At the HSE06 level, the (010) BeHg4Te5 surface (Cm) (6.7 Å thick) shows a calculated direct gap Eg,dir of 1.598 eV.
At the r2SCAN+D3(BJ) level, Sb2Ga2STe5 (Cm) shows a formation energy from the elements of -0.20 eV atom⁻¹.
According to r²SCAN, the neutral point defect V_F in LiBrF4 (I-4) (simulation box of 48 atoms) has an average outward relaxation of the first-neighbor shell around the defect of 0.625 Å and a greatest distance moved by any host atom of 1.417 Å.
According to MACE-MPA-0 (machine-learned potential), InSnAu4Sb2Bi4 (Pm) has a K0 of 51 GPa.